Calculated properties

At the r2SCAN+rVV10 level, CdZnSn$_2$As$_4$ [I$\bar{4}$, tetragonal] shows an electron effective mass in the ab plane of 0.022 mₑ and an electron effective mass m$_e$* along the c direction of 0.022 mₑ.
At the r2SCAN meta-GGA level, Y$_2$Pd$_4$GaAl$_3$ [P$\bar{4}$m2, tetragonal] shows a volume per atom of 18.4 Å³/atom.
According to r2SCAN meta-GGA, Ca$_2$PdGa$_{10}$ [I4/mmm, tetragonal] has an imaginary part of the dielectric constant due to interband transitions at 0.5 eV of 63, an imaginary part of the dielectric constant due to interband transitions at 0.75 eV of 44, an imaginary part of the dielectric constant due to interband transitions at 1 eV of 26, an imaginary part of the dielectric constant due to interband transitions at 1.25 eV of 22, an imaginary part of the dielectric constant due to interband transitions at 1.5 eV of 20 and an imaginary part of the dielectric constant due to interband transitions at 2 eV of 30.
According to r2SCAN meta-GGA, FeNi$_3$Ge [C2/c, monoclinic] has a V$_{zz}$(Fe) of 1.48 ×10²¹ V/m², an asymmetry parameter η of the Fe EFG tensor of 0.08, a V$_{zz}$(Ge) of -1.36 ×10²¹ V/m², an asymmetry parameter η of the Ge EFG tensor of 0.23, a Ge quadrupolar coupling magnitude of 6.45 MHz and a maximum germanium nuclear quadrupole resonance (NQR) frequency of 1.07 MHz.